NaCl-type ScS; PET-OMAD-S (machine-learned potential); formation energy: -2.03 eV/atom; vs measured: formation enthalpy -413 kJ/mol (NaCl type, 298 K)
Sr2RuSnO6 (C2/m); DFT-PBE; formation energy: -1.97 eV/atom
HfZrMo2N4 (Pmm2); DFT-PBE (remark: doubtful: it includes the strain energy of another functional's geometry); formation energy: -0.83 eV/atom
CoNiGeSi (Pm); DFT-PBE (remark: doubtful: it includes the strain energy of another functional's geometry); formation energy: -0.32 eV/atom
Ni2GeNb (Pmmn); DFT-r2SCAN (remark: doubtful: it includes the strain energy of another functional's geometry); formation energy: -0.30 eV/atom
LiNO3 (R-3c); DFT (LDA) (remark: doubtful: it includes the strain energy of another functional's geometry); formation energy: -1.32 eV/atom; vs measured: formation enthalpy -115.47 kcal/mol, or -1.0015 eV/atom (298 K)
In2O3 (R3m); RPBE+D3; formation energy: -1.44 eV/atom; vs measured: In2O3 (Ia-3): formation enthalpy -930.9 kJ/mol (298 K)
Ga4As3 (R-3m); PET-OMat-S (machine-learned potential); formation energy: -0.01 eV/atom
thenardite (Na2SO4) (Fddd); DFT-PBEsol (remark: doubtful: it includes the strain energy of another functional's geometry); formation energy: -1.88 eV/atom; vs measured: formation enthalpy -1384.5 kJ/mol, or -2.0499 eV/atom (298 K)
Ti2SeTe3 (P3m1); DFT-r2SCAN (remark: doubtful: it includes the strain energy of another functional's geometry); formation energy: -0.82 eV/atom
InNbO2 (R-3m); DFT-PBEsol; formation energy: -1.73 eV/atom
W6GaAl (Pm-3); DFT-PBE (remark: doubtful: it includes the strain energy of another functional's geometry); formation energy: 0.03 eV/atom
Al2Sc2InN5 (C2/m); DFT (LDA); formation energy: -1.47 eV/atom
CuGaS2 (P63/mmc); DFT-PBEsol; formation energy: -0.39 eV/atom
H4MgZnO4 (C2/m); PBE+D3(BJ); formation energy: -1.49 eV/atom
Ru2Ni (P4/nmm); optB86b-vdW; formation energy: 0.11 eV/atom
TbFe5Al7 (Imm2); DFT-PBE; formation energy: -0.39 eV/atom
Cd2HgZnTe4 (P3m1); DFT-r2SCAN; formation energy: -0.45 eV/atom
Zn2SSe (Amm2); DFT-r2SCAN (remark: doubtful: it includes the strain energy of another functional's geometry); formation energy: -0.52 eV/atom
CrNbSe4 (Cmmm); DFT-PBE (remark: doubtful: it includes the strain energy of another functional's geometry); formation energy: -0.49 eV/atom
Co2AgSn (Fm-3m); LAK (remark: not the ground state; doubtful: the cell isn't fully relaxed); formation energy: 0.57 eV/atom
PbZn4Se5 (I4/mmm); vdW-DF2; formation energy: -0.49 eV/atom
HfPtSe4 (P2/m); r²SCAN+D3(BJ); formation energy: -0.92 eV/atom
Li3Ag3H5Br (P3m1); DFT-PBEsol; formation energy: -0.11 eV/atom
GeHfCSn (P3m1); PET-OMat-S (machine-learned potential); formation energy: 0.16 eV/atom
ScMn2SbO6 (Fm-3m); DFT-r2SCAN (remark: not the ground state; doubtful: it includes the strain energy of another functional's geometry); formation energy: -1.89 eV/atom
Rb2MnSn2O6 (C2221); PBE+U; formation energy: -1.93 eV/atom
SrLaAlO4 (I4mm); DFT-r2SCAN; formation energy: -3.50 eV/atom
Ga2Al3P4As (R3m); PET-OMAD-S (machine-learned potential); formation energy: -0.47 eV/atom
La2NiSnO6 (P4/mmm); DFT-PBEsol; formation energy: -2.35 eV/atom
Hg4Se3Te (P3m1); r²SCAN+D3(BJ)-ATM; formation energy: -0.21 eV/atom
CuGe2 (I4/mmm); DFT-PBEsol; formation energy: 0.24 eV/atom